PBEsol predicts that cubic Ni5PdTe8 (space group #216) has a cell volume per atom of 21.6 Å³ per atom.